An O atom (neighbours Zn at 1.88 Å (which has 4 O), Zn at 1.92 Å (4 O), Zn at 1.98 Å (4 O), Zn at 2.14 Å (5 O); 3.51 Å from the defect) at an O vacancy (charge 0; the missing O was bonded to 1 In, 1 Ga and 2 Zn; nearest metals Zn at 1.7 Å, Zn at 1.7 Å, Ga at 1.7 Å, In at 2.4 Å and In at 3.4 Å) in amorphous InGaZnO4 (cooled at 270 K/ps) (1 eV broadening, energy scale calibrated to ZnO's measured peak) was studied in r²SCAN with half a core hole (remark: such values missed their lab check; a learned potential made the glass; includes a lasting rearrangement of the glass), where its oxygen K-edge photoabsorption onset (defined by σ reaching 0.25 Mb) equals 531.85 eV, its E_centroid (O K-edge XAS, 528–548 eV) equals 538.92 eV, its O K-edge XAS peak position (1st of 4 peaks) equals 534.7 eV, its energy of the 2nd of 4 peaks in the O K-edge XANES equals 537.6 eV, its oxygen K-edge NEXAFS peak position (3rd peak out of 4) equals 540.7 eV and its oxygen K-edge absorption peak energy (4th of 4 peaks) equals 543.3 eV.